Computed values

According to r2SCAN+rVV10, an unsupported (111) nanosheet comprising 6 cationic layers of orthorhombic Pca21-HfO2 (polar axis c, 1×2 cell, with 2 × (OH⁻ added on the positive face and H⁺ added on the negative face), doped with 2 Al for Hf and 1 O vacancy per 90 Å² cell, dopants in the middle layers) (remark: not checked against measurements) has an average effective coordination number (ECN) of aluminum atoms of 5.1, an average bond length around aluminum of 1.922 Å, an avg. Al partial charge (Bader) of 2.51 e, a min. Al–Al pair distance of 3.90 Å, a shortest Al–V_O distance of 2.47 Å and a bond-vector change averaged over bonds far from the dopants of 0.02 Å.

At the r2SCAN+rVV10 level, an m-ZrO2 (-111) slab in vacuum (P21/c, 6 cation layers) (2×1 cell, bare, doped with 2 Al for Zr and 1 O vacancy per 89 Å² cell, dopants in the second cation layer) (remark: not checked against measurements) shows an average effective coordination number (ECN) of aluminum atoms of 5.85, an average bond length around aluminum of 1.949 Å, an avg. Al partial charge (Bader) of 2.52 e, a min. Al–Al pair distance of 3.80 Å, a shortest Al–V_O distance of 2.35 Å and a bond-vector change averaged over bonds far from the dopants of 0.02 Å.